DFT results

Formula, Space group, System, Theory, Remark, Result
Mo₃Al, "Pm3̄n, cubic", "V_Mo–F complex, F with 1 Al and 2 Mo neighbors, including Mo vacancy formation, chemical potentials from gaseous F₂ for F and the pure element for Mo", r2SCAN, not checked against measurements, solution energy without ZPE correction 1.29 eV; heat of solution with zero-point correction 1.31 eV
Mo, Im-3m, "in uniaxial strain normal to (100), lateral lattice held", r2SCAN, not checked against measurements; approximate; only a few wavevectors were tested, true stress at the onset of the first instability (soft phonon mode) 38.8 GPa; tensile engineering strain at first instability 11.8 %
Ru(C₄H₆)⁻ formation through loss of neutral C₆H₆ in DEA to gaseous Ru(C₆H₆)(C₄H₆), -, ligand: butadiene, PBE0-D3(BJ)//ωB97X-D3(BJ), not checked against measurements, "Eth (thermochemical, 0 K) 2.60 eV"
gaseous Mo(OMe)⁻, -, "quintet, anion of: methoxomolybdenum", PBE0-D3(BJ)//ωB97X-D3(BJ), -, septet electronic energy relative to the quintet 0.06 eV
CH3NCHC(CH2)OH adsorbed on Ni-terminated δ-Ni2Si(100) (axes b < a < c), -, -, r²SCAN+rVV10//rev-vdW-DF2, the same calculation in rev-vdW-DF2 missed its lab check on binding energies, harmonic free energy of adsorption at 10 Pa and 200 °C -0.99 eV; harmonic free energy of adsorption at 10 Pa and 300 °C -0.70 eV; harmonic free energy of adsorption at 10 Pa and 400 °C -0.42 eV
8-formula-unit BaZrO₃ perovskite supercell with 2 Ca substituted for Ba, -, "one quasi-random cell, stress-free, space group Pmm2", PBEsol, not checked against measurements, "lowest optical phonon frequency ω(Γ) for the 40-atom cell with no LO-TO correction 57 cm⁻¹; highest optic-mode wavenumber at the Brillouin-zone centre (cell of 40 atoms, LO–TO splitting omitted) 778 cm⁻¹"
"initially bare amorphous InGaZnO4, after replacing 6.0 O per nm² by 2 F each", -, "reaction O(surface) + F2(g) → 2 F(surface) + 1/2 O2(g), 1.16 nm² cell", HSE06//r²SCAN+rVV10, not checked against measurements; one patch of a glass that a learned potential made, mean reaction energy between zero coverage and this coverage -4.77 eV
H/Si(001)-(2×1) with unrebonded SB-type steps, -, "reaction SiHCl3(g) + H* → SiHCl2* + HCl(g) (exchange with a surface group; the two bonds swap partners) at a surface Si atom at a step's edge, surface cell area 4.73 nm²", rev-vdW-DF2//r²SCAN+rVV10, not checked against measurements, "forward reaction barrier from the adsorbed state 2.25 eV; apparent activation energy (TS relative to the separated reactants) 1.94 eV; reverse reaction barrier relative to the adsorbed product state 1.36 eV; energetic span δE, max(Ej − Ei) with state j after state i, desorption included 2.25 eV"
c-boron nitride, -, "substitutional Hf on the B site, net charge +1 e", PBEsol (partly with r²SCAN force constants) + T-matrix, "not checked against measurements; the defect's scattering is probably a little low; a weak resonance can come from the cell's size; from a small supercell, whose images affect the defect strongly", resonance frequency for phonon scattering 3.5 THz
reaction Mo(N(CH3)2)2(NH)* → Mo(HN(CH3)2)(N(CH3)2)N* on Mo/N-terminated β-Mo2N(001), -, -, optB88-vdW//rev-vdW-DF2, the same calculation in rev-vdW-DF2 missed its lab check, activation barrier relative to the adsorbed reactant 1.51 eV
AlB2-type MgB2, P6/mmm, -, LAK, not checked against measurements, "total Fermi surface area, summed over both spins 32.5 Å⁻²; average carrier speed at the Fermi level 9.69 ×10⁵ m/s; density of states at the Fermi level 0.214 states/(eV atom)"
β-Si3N4(10-10) with 4.5 NH2 and 4.5 NH per nm², -, "etch step (*N)3Si(NH2) + HF(g) + H2O(g) → (*N)3SiF + H2O(g) + NH3(g) (HF replacing NH2, with H2O as the proton's relay), 1.32 nm² cell", HSE06-D3(BJ)//r²SCAN+rVV10, -, "calculated pre-reaction bandgap of the thin slab with surface states 4.67 eV; slab HOMO energy vs. vacuum before the reaction step -5.52 eV; LUMO level of the slab before the etch step (E_vac = 0) -0.85 eV; calculated HOMO–LUMO gap of the thin slab after the step (including surface states, any gaseous product removed) 4.80 eV; highest occupied orbital energy ε_HOMO of the slab relative to E_vac (post-step, any volatile product removed) -5.65 eV; lowest unoccupied eigenvalue of the reacted slab, referenced to the vacuum level, with no gas-phase products present -0.85 eV"
amorphous oxide of Ga and Zn in the atomic ratio 2:1, -, "O atom (bonded to 2 Ga and 2 Zn at 1.83 to 2.19 Å), pristine structure from quench run 1", r²SCAN with semicore states, "such values missed their lab check; a learned potential made the glass; the sign means little, as η is near 1", ¹⁷O NMR quadrupolar coupling parameter C_Q 3.68 MHz
solution-phase reaction CH₃C(O)OOH + GeH₂(SiH₃)₂ → CH₃COOH + GeH(OH)(SiH₃)₂ (solvent: water), -, "1 M undissociated species in pure water, implicit solvent only", r²SCAN-D4/SMD//B3LYP-D4, checked against only a few measurements, Gibbs free energy change for the reaction at 25 °C -336.5 kJ mol⁻¹
Sr₃Ge₂N₂, "P2₁/m, monoclinic", "r²SCAN meta-GGA geometry, axes labelled c, a, b from longest to shortest", r²SCAN + Boltzmann transport with a constant mean free path, not checked against measurements, "orbital magnetoresistance with the field perpendicular to the current (three-axis average, field × mean free path = 100 T nm) 1.3 %; orbital magnetoresistance with the field perpendicular to the current (three-axis average, field × mean free path = 1000 T nm) 70 %; ordinary (orbital) longitudinal magnetoresistance averaged over three axes at a field–mean-free-path product of 100 T nm 1.1 %; ordinary (orbital) longitudinal magnetoresistance averaged over three axes at a field–mean-free-path product of 1000 T nm 53 %"
one Ti atom on free-standing monolayer GaSe with one Se vacancy in the upper face, -, "where it lands from above, in a periodic sheet of 63 atoms", HSE06+rVV10 on r²SCAN+rVV10 geometries, -, "absolute HOMO level on the vacuum scale, atom side -5.21 eV; lowest unoccupied eigenvalue aligned to the electrostatic vacuum potential on the atom's side -3.79 eV"